- Cl6CoIn [C2]: r2SCAN+U+rVV10 dNN(Co–Cl) 2.26 Å, dNN(In–Cl) 2.51 Å
- In3RbS5(1 0 0) surface [P2/m], terminated by a half layer of S, with S and InS beneath, from the bulk band edges: HSE06 ionization potential 6.64 eV
- YAg2GaS4 [P1], Ga on Y's site, site 1a at 0.86 0.08 0.44, in the growth that favours it most: r2SCAN with HSE06 band edges defect formation energy of the 0 charge state for EF at the valence band edge 0.53 eV, defect formation energy of the -1 charge state for EF at the valence band edge 2.69 eV, defect formation energy of the -2 charge state for EF at the valence band edge 4.71 eV
- lithium triniobate [P2_1/c]: r2SCAN dNN(Nb–O) 1.83 Å, dNN(Li–O) 2.10 Å
- gupeiite (triiron silicide), (1 0 0) facet, terminated by 2 Fe, with FeSi beneath: r2SCAN vacuum work function 4.18 eV
- monoclinic copper germanium sulphide, hydrogen in an interstitial position (H_i), at the defect's most favorable μ limit: r2SCAN with HSE06 band edges formation energy with the Fermi level at midgap 1.63 eV
- ordered Hf0.75Ti0.25O2 [I-42m], aluminum substitutional on titanium (AlTi), at the defect's most favorable μ limit: r2SCAN with HSE06 band edges (remark: further charges may be stable) formation energy with the Fermi level at midgap -0.05 eV
- strontium dioxide(1 0 0) surface [Pnma], SrO2-terminated, with SrO2 beneath, from the bulk band edges: r2SCAN ionization potential 3.93 eV
- HfZrO4 [Pc], Sr on Hf's site next to a vacancy of O, an ordered alloy: HSE06 (remark: the host may rearrange around Sr_Hf–v_O(+2)) binding energy (Sr_Hf^0 + v_O^2+ → (Sr_Hf–v_O)^2+, > 0 is attractive) 1.07 eV
- F4MoO2Rb2 [Ama2], vanadium substitutional on molybdenum: r2SCAN with HSE06 band edges emission linewidth at 300 K for electron capture by the 0 charge state 0.79 eV
- diamond cubic elemental silicon [Fd-3m], hydrogen–zinc defect pair (H_i–Zn_Si): r2SCAN binding energy (Zn_Si^- + H_i^+ → (Zn_Si–H_i)^0, > 0 is attractive) 1.40 eV, binding energy (Zn_Si^2- + H_i^+ → (Zn_Si–H_i)^-, > 0 is attractive) 1.73 eV
- Mg3HgO4 [Cmmm], Hg vacancy, in equilibrium with the phases into which the crystal would decompose: r2SCAN with HSE06 band edges (remark: further charges may be stable) defect formation energy of the +2 charge state for EF at the valence band edge 2.34 eV, defect formation energy of the -1 charge state for EF at the valence band edge 1.73 eV, defect formation energy of the -2 charge state for EF at the valence band edge 2.53 eV